Calculations on ZnPb3Se4 [P4/mmm] with r2SCAN (remark: without LO-TO splitting) yield a highest phonon wavenumber at q = 0 (without LO–TO splitting) of 195 1/cm.